{"formula": "CdZnIn4O8", "sg": "F-43m", "xc": "GGA-PBEsol", "bulk modulus [GPa]": 145}
{"formula": "Bi2PdPtLa2", "sg": "R3m", "xc": "GGA-PBE", "bulk modulus [GPa]": 73}